Computed values

Ru(0001)-(2×2) with 0.25 ML of O in hcp sites, surface Ru atom (bonded to 9 Ru, and to N of the adsorbate; 1.2 Å below the adsorbate-free surface's top heavy atom) beside intact adsorbed 1,2,4-triazole, coverage 0.99 per nm² by r²SCAN on r²SCAN+rVV10 geometries -> net Bader charge of the ruthenium atom in the ground state 0.15 e, q$_{Bader}$(Ru) with the core hole (hole charge included) -0.15 e